Computed values

* hydroxylated monoclinic HfO2(001), with 7.6 bridging OH per nm², surface O atom (bonded to 2 Hf, and to Ta of the adsorbate; 0.6 Å below the adsorbate-free surface's top heavy atom; one of 2 alike) beside the adsorbed product of the step O-H* + Ta(NtBu)(NEt2)3 → O-Ta(NtBu)(NEt2)2* + HNEt2, coverage 0.95 per nm²: r2SCAN on r2SCAN+rVV10 geometries (remark: the product may have lower forms) ground-state partial charge on O from Bader analysis -1.32 e, q_Bader(O) with the core hole (hole charge included) -0.80 e, range of initial-state O 1s core-level shifts among like atoms (max − min) 0.14 eV